First-principles data

## melt-quenched amorphous Si₀.₆₉Al₀.₁₇Ca₀.₁₄Ox
r2SCAN with HSE06's shift results
remark: a learned potential made the glass
computed E_Tauc: 6.96 eV
index of refraction at 633 nm: 1.530

## melt-quenched amorphous Si₀.₅K₀.₃Al₀.₁B₀.₁Ox
r2SCAN with HSE06's shift results
remark: a learned potential made the glass
computed E_Tauc: 6.39 eV
index of refraction at 633 nm: 1.479

## melt-quenched amorphous Pb₀.₅Bi₀.₂₈Nb₀.₁₂W₀.₁Ox
r2SCAN with HSE06's shift results
remark: a learned potential made the glass
computed E_Tauc: 3.12 eV
index of refraction at 633 nm: 2.178

## melt-quenched amorphous Ta₀.₅Nb₀.₃Bi₀.₂Ox
r2SCAN with HSE06's shift results
remark: a learned potential made the glass
computed E_Tauc: 4.13 eV
index of refraction at 633 nm: 2.170

## melt-quenched amorphous zirconium lanthanum oxynitride (Zr₀.₈₅La₀.₁₅O₁.₁₇₂N₀.₅₀₂)
r2SCAN with HSE06's shift results
remark: a learned potential made the glass
computed E_Tauc: 3.36 eV
index of refraction at 633 nm: 2.391

## a-Hf-Lu-O-N (cation ratio Hf:Lu = 81:19, N/(N+O) = 0.5)
r2SCAN with HSE06's shift results
remark: a learned potential made the glass
computed E_Tauc: 3.25 eV
index of refraction at 633 nm: 2.416

## melt-quenched amorphous hafnium silicon aluminum oxynitride (Hf₀.₇₅Si₀.₁₆Al₀.₀₉O₀.₇₈₂N₀.₇₈₂)
r2SCAN with HSE06's shift results
remark: a learned potential made the glass
computed E_Tauc: 3.51 eV
index of refraction at 633 nm: 2.340

## melt-quenched amorphous In₀.₅₄Ge₀.₂₆W₀.₂Ox
r2SCAN with HSE06's shift results
remark: a learned potential made the glass
computed E_Tauc: 3.59 eV
index of refraction at 633 nm: 1.981